Computed values

LAK ΔSCF on r²SCAN geometries run on amorphous oxide of In and Ga in the atomic ratio 2:1, Ga atom (neighbours O at 1.82, 1.86, 1.86 and 1.90 Å; nearest metal Ga at 2.90 Å; 3.57 Å from the defect) at interstitial H (charge +1; as a hydroxyl; nearest metals In at 2.5 Å, Ga at 2.6 Å, In at 2.6 Å, Ga at 2.8 Å and In at 2.8 Å) (remark: not checked against measurements; a learned potential made the glass; without the cell's charged background, about 0.2 eV higher per unit of positive charge) finished: core-level Ga 2p binding-energy shift (relative to its element's mean in the defect-free film) = 0.22 eV
r²SCAN ΔSCF run on monoclinic hafnium dioxide, Si–Ti complex (Si(Hf)–Ti(Hf)), charge 0, atom: O with 1 Si at 1.69 Å and 2 Hf at 2.31 to 2.37 Å, 1.7 Å from the defect (remark: such values missed their lab check) finished: core-level O 1s binding-energy shift (relative to the same site in the perfect crystal) = 0.21 eV, core-level O 1s binding-energy shift (relative to the mean over O's sites in the perfect crystal) = 0.46 eV, initial-state part of the O 1s shift (relative to the same site in the perfect crystal) = 0.04 eV, final-state (screening) part of the O 1s shift (relative to the same site in the perfect crystal) = 0.17 eV
rev-vdW-DF2//r²SCAN+rVV10 run on rearranged form of amorphous Si3N4 with NH2 and NH, after adsorbing 6.9 HF per nm², removal of one surface atom as SiF4(g), 1.16 nm² cell (remark: not checked against measurements; a rebuilt layer, which a real surface needn't reach; an upper bound; one patch of a glass that a learned potential made; the starting surface has a lower form) finished: removal energy (at the easiest site found, with any ligands taken from the surface) = 4.79 eV
r²SCAN run on amorphous In-Ga-Zn oxide (In:Ga:Zn = 1:2:1), Ga atom (bonded to 4 O; 2.55 Å from the defect) at an O vacancy (charge +2; the missing O was bonded to 2 Ga and 2 Zn; nearest metals Ga at 2.1 Å, Zn at 2.2 Å, Zn at 2.5 Å, Ga at 2.6 Å and Ga at 3.4 Å) (remark: not checked against measurements; a learned potential made the glass; without the cell's charged background, about 0.2 eV higher per unit of positive charge; with the core hole its sign may differ) finished: initial-state Ga 1s binding-energy shift (relative to its element's mean in the defect-free film) = 0.77 eV, initial-state Ga 1s binding-energy shift (relative to the same atom without the defect) = 0.55 eV
r²SCAN run on amorphous oxide of Ga and Zn in the atomic ratio 1:2, Ga atom (with a share of the trapped electrons; neighbours O at 1.87, 1.89 and 1.93 Å; nearest metal Zn at 2.43 Å; 4.1 Å from the defect) at interstitial H (charge -1; as a hydroxyl; nearest metals Ga at 2.3 Å, Zn at 2.4 Å, Zn at 2.6 Å, Zn at 2.7 Å and Zn at 3.0 Å) (remark: such values missed their lab check; a learned potential made the glass; metals trap two of the electrons, and in HSE06 such forms are almost never as stable as charge +1; includes a lasting rearrangement of the glass) finished: quadrupole coupling C_Q of ⁷¹Ga = -14.9 MHz, field-gradient asymmetry η = 0.86
r²SCAN+rVV10 run on wurtzite Al0.67Sc0.33N with Y on 16.7% of the cation sites, (0001) film at -2% biaxial strain, one quasi-random Al24Sc16Y8N48 cell, uniform polarization reversal through the layered hexagonal structure finished: volume per cation site (at the transition state) = 22.51 Å³, c/a ratio (at the transition state) = 1.400, theoretical band gap (at the transition state) = 1.38 eV
optB88-vdW//rev-vdW-DF2 run on dissociation of adsorbed CH3N(CH2)CH2 into CH3N(CH)CH2* and H* on Al-terminated Ni2Al3(10-11) (remark: not checked against measurements) finished: reaction energy (each species adsorbed separately) = 0.24 eV
HSE run on zinc-blende Si0.5Ge0.5, Se dopant on a Si site (Se(Si)), an ordered alloy, charge +1, spin 1/2, about Td symmetry, nucleus: Ge with 4 Si at 2.40 Å, 6.6 Å from the atom with the most spin, mean of 12 alike (remark: the isotropic part lacks core polarization) finished: principal ⁷³Ge hyperfine value (smallest in size) = -2.41 MHz, principal ⁷³Ge hyperfine value (middle in size) = -2.42 MHz, principal ⁷³Ge hyperfine value (largest in size) = -2.43 MHz
RPBE//rev-vdW-DF2 run on F-precovered Rh(111) (11.9 × 10¹⁴ F cm⁻²): H2* → 2 H*, lateral cell area: 1.01 nm² (remark: not checked against measurements) finished: reaction energy (each species adsorbed separately) = 0.81 eV
HSE run on (V_N + Cl) near the interface of GaN(1-100) with overlying SiO2, in the GaN, 0.5 Å away from interface 1 (remark: one site in one model; includes a wider rearrangement of the stack; not checked against measurements) finished: binding energy (positive if bound) relative to a free Cl atom (charge +2 before and after) = 3.30 eV
rev-vdW-DF2 on r²SCAN+rVV10 geometries run on one CO2 molecule on a free-standing h-BN sheet one atomic layer thick with a hole made by removing 16 atoms in four pyrene-fused rings, its 10 edge atoms each bearing a single H, two-sided asymmetry of the relaxed defect, with one side defined as upper (remark: r2SCAN+rVV10 missed its lab check on the few such cases measured; partly strain, at r2SCAN+rVV10's lattice constant; only a gas that has settled in a well meets a barrier) finished: energy relative to the free gas (at the transition state for passing through) = -0.151 eV
HSE run on substitutional germanium (Ge_In) near the interface in an amorphous HfO2-on-In3GaZn2O8 stack, both layers amorphous, z = 0.7 Å into a-In3GaZn2O8 (z = 0 at interface 2), bonding neighbors: 6 O (remark: one site in one model; shallow levels aren't counted) finished: stable charge across the gap of amorphous In3GaZn2O8 = 1 e
PBEsol ΔSCF on r²SCAN+rVV10 geometries run on Ir(111)-(2×2) with 0.25 ML of O in fcc sites, Ti atom (in I3Ti; bonded to 3 I, and to O and 2 Ir of the surface) of reacted TiI4 (split into I3Ti (on Ir and O) and I (on Ir)), surface coverage 0.98 nm⁻² (remark: its lab check passed, but had no case like this; its calibration, in a metal, may not carry over; other products may be lower; less sure for a transition metal in a compound) finished: core-level Ti 2p3/2 binding energy (from the Fermi level, calibrated to one measured line) = 454.97 eV
optB88-vdW on rev-vdW-DF2 geometries run on pristine (0001) facet of Ru, ordered monolayer of the carboxylic acid C12H25NO2 (R-COOH → RCOO* + ½ H2, R = 11-aminoundecyl), 3.97 molecules per square nanometre, with 1 in the computational cell (remark: not checked against measurements; noisy by about 0.05 eV) finished: work function of the uncoated surface = 5.32 eV
rev-vdW-DF2 run on SiH3Cl adsorbed on Si-terminated PtSi(011) (axes b < a < c) precovered with 3.8 CH2CHCH2 per nm², 1.58 nm² cell finished: Si-H bond length within the adsorbate = 1.49 Å, Si-Cl bond length within the adsorbate = 2.08 Å
r²SCAN+rVV10 run on single Ni adatom on bare CoSi2(111), ending in a Si-Co-Si trilayer finished: distance to the nearest Co atom (at the easiest hop's saddle) = 2.18 Å, height above the clean surface's outermost atom (at the easiest hop's saddle) = 1.37 Å, Bader charge (at the easiest hop's saddle) = 0.06 e, magnitude of its Hirshfeld spin moment (at the easiest hop's saddle) = 0.78 μB